Computed values

Crystal & Symmetry & System & Functional & Result \\
\hline
D022 Ni$_{3}$Mo & I4/mmm, no. 139 & - & GGA-PBEsol & density of electronic states g(E) within roughly 0.2 eV on either side of the Fermi level 0.754 states/eV per atom; mean Fermi velocity ⟨v$_{F}$⟩ 3.089 10⁵ m/s; Hill-averaged shear modulus G$_{H}$ 107.8 GPa; E$_{VRH}$ 284.1 GPa; C11 351.3 GPa; C12 228.2 GPa \\
hexagonal aluminum diboride (AlB$_{2}$) & P6/mmm, no. 191 & uniaxial strain ∥ [0001]: +0.5% & DFT-LDA & density of electronic states g(E) within roughly 0.2 eV on either side of the Fermi level 0.123 states/eV per atom; strain energy 0.319 meV atom⁻¹; longitudinal stress in uniaxial tension (+) or compression (−) 2.423 GPa \\
tetragonal Zn$_{4}$Ag$_{3}$Rh & P4/mmm, no. 123 & - & HISS+SOC & density of electronic states g(E) within roughly 0.2 eV on either side of the Fermi level 0.203 states/eV per atom \\
tetragonal CdZnGe$_{2}$Bi$_{4}$ & I$\bar{4}$, no. 82 & biaxially strained by -3% in the (001) plane & HSE06 hybrid DFT & density of electronic states g(E) within roughly 0.2 eV on either side of the Fermi level 0.041 states/eV per atom; strain energy 10.74 meV atom⁻¹; average in-plane normal stress (+ tensile, − compressive) -1.783 GPa \\
hexagonal ZrTi$_{5}$ & P$\bar{6}$2m, no. 189 & constrained to the Ti$_{5}$Ta lattice & optB88-vdW & density of electronic states g(E) within roughly 0.2 eV on either side of the Fermi level 1.156 states/eV per atom \\
tetragonal AlNiRuNb & I$\bar{4}$m2, no. 119 & external pressure of 4 GPa & GGA-PBEsol & density of electronic states g(E) within roughly 0.2 eV on either side of the Fermi level 0.647 states/eV per atom; mean Fermi velocity ⟨v$_{F}$⟩ 2.352 10⁵ m/s \\
trigonal Ge$_{2}$In$_{2}$Te$_{5}$ & P$\bar{3}$m1, no. 164 & - & r2SCAN+rVV10 & density of electronic states g(E) within roughly 0.2 eV on either side of the Fermi level 0.223 states/eV per atom \\
trigonal Ga$_{3}$SbN$_{3}$As & P3m1, no. 156 & - & WC & density of electronic states g(E) within roughly 0.2 eV on either side of the Fermi level 0.121 states/eV per atom \\
tetragonal Al$_{2}$ZnSc$_{3}$ & P4/mmm, no. 123 & +3% equibiaxial strain in (110), other strain components zero & HSEsol & density of electronic states g(E) within roughly 0.2 eV on either side of the Fermi level 0.417 states/eV per atom; strain energy 21.37 meV atom⁻¹; average in-plane normal stress (+ tensile, − compressive) 5.721 GPa \\
MnFe2Ga & Fm-3m & on the lattice of MnFe2Si & r2SCAN meta-GGA & density of electronic states g(E) within roughly 0.2 eV on either side of the Fermi level 1.154 states/eV per atom; mean Fermi velocity ⟨v$_{F}$⟩ 1.775 10⁵ m/s; spin polarization near the Fermi level -35.22 %; max. atomic spin moment m$_{s}$ 2.196 μB \\
tetragonal InNi$_{2}$Nb & P4/mmm, no. 123 & - & vdW-DF-cx & density of electronic states g(E) within roughly 0.2 eV on either side of the Fermi level 0.790 states/eV per atom; mean Fermi velocity ⟨v$_{F}$⟩ 2.895 10⁵ m/s \\
orthorhombic hafnium digermanide (HfGe$_{2}$) & Cmcm, no. 63 & uniaxial strain ∥ [001]: +1% & GGA-PBEsol & density of electronic states g(E) within roughly 0.2 eV on either side of the Fermi level 0.265 states/eV per atom; strain energy 0.871 meV atom⁻¹; longitudinal stress in uniaxial tension (+) or compression (−) 1.645 GPa \\
tetragonal Ni$_{2}$RuW & I$\bar{4}$m2, no. 119 & - & r2SCAN meta-GGA & density of electronic states g(E) within roughly 0.2 eV on either side of the Fermi level 0.791 states/eV per atom; mean Fermi velocity ⟨v$_{F}$⟩ 3.030 10⁵ m/s; free-carrier plasma energy averaged over all directions 4.522 eV; bare in-plane plasma frequency ω$_{p}$,ab 4.273 eV; c-axis Drude plasma frequency 4.981 eV; ⟨ρλ⟩ (orientational average) 10.10 10⁻¹⁶ Ω m² \\
NbSi & Pnma & - & r2SCAN+rVV10 & density of electronic states g(E) within roughly 0.2 eV on either side of the Fermi level 0.509 states/eV per atom \\
orthorhombic Mo$_{3}$Nb$_{2}$Ti & Cmm2, no. 35 & biaxially strained by +3.6% in the (100) plane & TPSS & density of electronic states g(E) within roughly 0.2 eV on either side of the Fermi level 1.074 states/eV per atom \\
MoP & P-6m2 & +3.6% shear strain between [11-20] and [0001] & GGA-PBEsol & density of electronic states g(E) within roughly 0.2 eV on either side of the Fermi level 0.386 states/eV per atom; mean Fermi velocity ⟨v$_{F}$⟩ 6.259 10⁵ m/s; strain energy 10.31 meV atom⁻¹; shearing stress (τ) 6.523 GPa \\